Computed values

CuIrTeSe$_3$ (#4)
functional: r2SCAN meta-GGA
magnetic moment per atom: 0.00 μB/atom

rock-salt InP
functional: r2SCAN meta-GGA
magnetic moment per atom: 0.00 μB/atom

La5Ru2Sn (I4/mcm)
functional: DFT (PBE)
magnetic moment per atom: 0.00 μB/atom

AgInS$_2$ (#156)
functional: r2SCAN+rVV10
magnetic moment per atom: 0.00 μB/atom

Tm(OH)$_3$ (#9)
functional: optB86b-vdW
remark: 4f moments left out
magnetic moment per atom: 0.00 μB/atom

Pb$_2$Bi$_2$O$_4$Te (#139)
functional: HSE06 hybrid DFT
magnetic moment per atom: 0.00 μB/atom

Mn$_2$Hg$_{15}$S$_3$ (#12)
functional: r2SCAN+rVV10
magnetic moment per atom: 0.00 μB/atom

LaDyRh$_2$ (#225)
functional: DFT (PBE)
remark: 4f moments left out
magnetic moment per atom: 0.00 μB/atom

NaRuTeO6 (R3)
functional: r2SCAN meta-GGA
magnetic moment per atom: 0.00 μB/atom

Pd3Pt4Cu4 (R-3m)
functional: r2SCAN meta-GGA
remark: the magnetic order is undecided
magnetic moment per atom: 0.07 μB/atom

AcB2Cl (Immm)
functional: r2SCAN+rVV10
magnetic moment per atom: 0.00 μB/atom

hexagonal delafossite CuScO$_2$
functional: HSE06 hybrid DFT
magnetic moment per atom: 0.00 μB/atom

CaCoRh2Si2 (Cmmm)
functional: r2SCAN meta-GGA
magnetic moment per atom: 0.00 μB/atom

Fe$_7$Ge$_4$O$_{16}$ (#10)
functional: r2SCAN+U
magnetic moment per atom: 1.11 μB/atom

LiH$_6$AsO$_6$ (#1)
functional: r2SCAN+rVV10
magnetic moment per atom: 0.00 μB/atom

Ni$_2$Cu$_3$Zn$_2$ (#166)
functional: r2SCAN meta-GGA
magnetic moment per atom: 0.00 μB/atom

Na$_4$LiAu$_3$O$_4$ (#8)
functional: r2SCANh
magnetic moment per atom: 0.00 μB/atom

D019 ZrNi$_3$ (#194)
functional: r2SCAN meta-GGA
magnetic moment per atom: 0.00 μB/atom

Sr$_2$FeSiO$_6$ (#225)
functional: r2SCAN+U
magnetic moment per atom: 0.60 μB/atom

CdFe$_2$Se$_4$ (#82)
functional: r2SCAN+rVV10
magnetic moment per atom: 0.00 μB/atom

Ni$_2$O$_3$ (#9)
functional: r2SCAN+U
magnetic moment per atom: 0.40 μB/atom

LiScS$_2$ (#141)
functional: DFT (PBE)
magnetic moment per atom: 0.00 μB/atom

CsTlCdBr4 (Ama2)
functional: DFT (PBE)
magnetic moment per atom: 0.00 μB/atom

Er3NiPd2Sn3 (P-62m)
functional: DFT (PBE)
remark: 4f moments left out
magnetic moment per atom: 0.00 μB/atom